{"formula": "clean (0001) facet of Ru", "case": "reaction [C2H5O]* + HfI4 → I* + [C2H5O]HfI3 at a full inhibitor layer of ethanol (bound by EtOH → C2H5O* + ½ H2; 5.7 per nm²), less one molecule per cell,, 1.57 nm² supercell", "xc": "rev-vdW-DF2//r²SCAN+rVV10", "remark": "not checked against measurements", "reaction energy to the adsorbed products, relative to the separated reactants [eV]": -2.33}
{"formula": "clean (110) facet of Mo", "case": "reaction Mo(NMe2)4 → Mo(NMe2)3* + NMe2* (Mo(NMe2)4 = tetrakis(dimethylamido)molybdenum) at a full inhibitor layer of bis(dimethylamino)dimethylsilane (bound by SiMe2(NMe2)2 → SiC6H17N2* + ½ H2; 2.0 per nm²), less one molecule per cell,, 1.54 nm² supercell", "xc": "optB88-vdW//r²SCAN+rVV10", "remark": "not checked against measurements; the inhibitors move aside, over an unknown barrier", "reaction energy to the adsorbed products, relative to the separated reactants [eV]": -1.94}